Computed values

Formula  Space group  Case  Method  Remark  Base-10 logarithm of the solid solubility of phosphorus at 100 °C in atoms per matrix atom  Base-10 logarithm of the solid solubility of phosphorus at 400 °C in atoms per matrix atom  Base-10 logarithm of the solid solubility of phosphorus at 800 °C in atoms per matrix atom
N1 Zr1  Fm$\bar{3}$m  interstitial P atom (P$_{\mathrm{i}}$), P takes a site of N and pushes that atom out, under 1 bar of P2, if no compound forms  r2SCAN meta-GGA  not checked against measurements  -69.1  -40.3  -26.9
Co1 Si1  P2$_1$3  interstitial P atom (P$_{\mathrm{i}}$), P takes a site of Si and pushes that atom out, under 1 bar each of PH3 and H2, if no compound forms  r2SCAN+rVV10 on rescaled r2SCAN geometries  not checked against measurements  -76.7  -42.2  -26.0
Hf1 N1  Fm$\bar{3}$m  interstitial P atom (P$_{\mathrm{i}}$), P takes a site of N and pushes that atom out, under 1 bar each of PH3 and H2, if no compound forms  r2SCAN meta-GGA  not checked against measurements; the small cell strains the interstitial, raising its energy  -82.3  -45.3  -27.9